First-principles data

HgZnTe2 (P3m1) (+1% uniaxial strain along [0001]) was studied in DFT-PBE, where its frequency of the lowest Γ-point optical mode (negative values denote imaginary frequencies) equals 18.50 1/cm.